First-principles data

At the PBEsol on rescaled r2SCAN geometries level, a free-standing wire, 0.79 nm across and running along [110], of Al3Hf (I4/mmm) (D022, Al12Hf4 per repeat unit, i.e. 16 atoms) (remark: run without spin, though it may be magnetic) shows a DOS at EF of 0.430 states/(eV atom). At the r2SCAN on PBEsol geometries level, randomly distributed W_Ru substitutional defects in ruthenium (P6_3/mmc) (concentration of 6.2 per 100 host sites) shows a DOS at EF of 0.74 states/(eV atom). At the RPBE on rescaled PBEsol geometries level, a free-standing 0.4 nm thick (111) film of Ni (Fm-3m) (2 atomic layers) shows a DOS at EF of 1.65 states/(eV atom). At the PBEsol on rescaled r2SCAN geometries level, a self-supporting film (orientation (0001), thickness 1.78 nm) of rhenium (P6_3/mmc) (8-atomic-layer-thick film) shows a DOS at EF of 0.568 states/(eV atom). According to r2SCAN on PBEsol geometries, randomly distributed Ag_Ni substitutional defects in nickel monosilicide (Pnma) (Ni-site fraction 12%, overall site fraction 6.2/100) has a DOS at EF of 0.30 states/(eV atom). At the PBEsol on rescaled r2SCAN geometries level, a free-standing wire, 0.76 nm across and running along [2-1-10], of Pd2Al3 (P-3m1) (12 atoms/cell, cell formula Al7Pd5) (remark: partly reconstructed from the ideal cut) shows a DOS at EF of 0.430 states/(eV atom). At the DFT (PBEsol) level, randomly placed La atoms on Al sites in Al2La (Fd-3m) (5.9 per 100 lattice sites, or 9% of the Al sites) (remark: from only two cells) shows a DOS at EF of 0.66 states/(eV atom). At the r2SCAN on PBEsol geometries level, randomly distributed Ge_Al substitutional defects in nickel monoaluminide (Pm-3m) (Al-site fraction 50%, overall site fraction 25.0/100) shows a DOS at EF of 0.31 states/(eV atom). At the DFT (r2SCAN) level, a free-standing wire, 0.76 nm across and running along [2-1-10], of Pt2Al3 (P-3m1) (12 atoms/cell, cell formula Al7Pt5) shows a DOS at EF of 0.308 states/(eV atom). At the PBEsol on rescaled r2SCAN geometries level, a free-standing wire, 0.99 nm across and running along [10-10], of Cu2Al3 (P-3m1) (38 atoms/cell, cell formula Al22Cu16) (remark: run without spin, though it may be magnetic) shows a DOS at EF of 0.671 states/(eV atom). According to PBEsol on rescaled r2SCAN geometries, a self-supporting film (orientation (110), thickness 1.06 nm) of purple plague (Fm-3m) (5-atomic-layer-thick film) has a DOS at EF of 0.403 states/(eV atom). According to LDA on PBEsol geometries, randomly distributed Mo_Ta substitutional defects in tantalum (Im-3m) (concentration of 12.0 per 100 host sites) has a DOS at EF of 1.1 states/(eV atom). According to PBEsol on rescaled r2SCAN geometries, a free-standing 4.03 nm thick (110) film of OsAl (Pm-3m) (19 atomic layers) has a DOS at EF of 0.699 states/(eV atom). According to RPBE on rescaled r2SCAN geometries, a free-standing 0.47 nm thick (110) film of TaC (Fm-3m) (3 atomic layers) has a DOS at EF of 0.448 states/(eV atom). At the PBEsol + non-self-consistent spin-orbit coupling on rescaled r2SCAN geometries level, a self-supporting film (orientation (100), thickness 0.69 nm) of niobium arsenide (I4_1md) (4 layers of atoms, upper face decorated with ordered fluorine adatoms at an areal density of 2.4 nm⁻²) (remark: a slightly lower magnetic state may exist) shows a density of states at the Fermi energy per conductor atom of 0.722 states/(eV atom). According to RPBE on rescaled PBEsol geometries, a free-standing 2.94 nm thick (100) film of Co (Fm-3m) (17 atomic layers) (remark: a lower magnetic state may have been missed) has a DOS at EF of 1.21 states/(eV atom). At the DFT (r2SCAN) level, a free-standing wire, 1.29 nm across and running along [100], of titanium trialuminide (I4/mmm) (D022, Al24Ti8 per repeat unit, i.e. 32 atoms) (remark: magnetic here, unlike the bulk, perhaps spuriously) shows a DOS at EF of 0.523 states/(eV atom). According to DFT (r2SCAN), a free-standing wire, 0.94 nm across and running along [100], of osmium monosilicide (Pm-3m) (16 atoms/cell, cell formula Os8Si8) (remark: magnetic here, unlike the bulk, perhaps spuriously; functionals differ widely on its moments; its moments gain little, and may vanish with more k-points) has a DOS at EF of 0.508 states/(eV atom). According to DFT (r2SCAN), a self-supporting film (orientation (10-10), thickness 2.84 nm) of Ni2Al3 (P-3m1) (25-atomic-layer slab with two Al-terminated surfaces) has a DOS at EF of 0.251 states/(eV atom). At the RPBE on rescaled r2SCAN geometries level, a self-supporting film (orientation (111), thickness 3.95 nm) of rhodium (Fm-3m) (18-atomic-layer-thick film) (remark: functionals differ widely on its moments) shows a DOS at EF of 1.45 states/(eV atom). According to RPBE on rescaled r2SCAN geometries, a self-supporting film (orientation (001), thickness 0.79 nm) of ditungsten nitride (I4_1/amd) (12 atomic layers, W termination top and bottom, bulk-truncated d12(W–N) = 0.14 Å) has a DOS at EF of 0.447 states/(eV atom). At the DFT (PBEsol) level, randomly distributed Co_Cu substitutional defects in copper (Fm-3m) (12.0 defects per 100 lattice sites, initialized ferromagnetically) (remark: from only two cells) shows a DOS at EF of 0.56 states/(eV atom). At the DFT (PBEsol) level, randomly distributed Ni_W substitutional defects in tungsten (Im-3m) (concentration of 3.0 per 100 host sites) shows a DOS at EF of 0.51 states/(eV atom). At the LDA on PBEsol geometries level, randomly distributed Cu_Zr substitutional defects in zirconium nitride (Fm-3m) (Zr-site fraction 24%, overall site fraction 12.0/100) (remark: the lattice partly rebuilt itself on relaxing; not fully relaxed) shows a DOS at EF of 0.17 states/(eV atom).